First-principles data

MgCdZnSe3 (Imm2, no. 44) by r²SCAN (remark: without LO-TO splitting) => highest zone-center phonon 310 cm⁻¹
V6PtGa (Pm-3, no. 200) by HSE (remark: without LO-TO splitting) => highest zone-center phonon 332 cm⁻¹
Ba2CuO3 (Immm), -0.5% uniaxial strain along [001] by PET-MAD-S 1.6 (machine-learned potential) (remark: without LO-TO splitting) => highest zone-center phonon 466 cm⁻¹
Ti4IrAg (P4/mmm, no. 123), at 4 GPa by GGA-PBEsol (remark: without LO-TO splitting) => highest zone-center phonon 352 cm⁻¹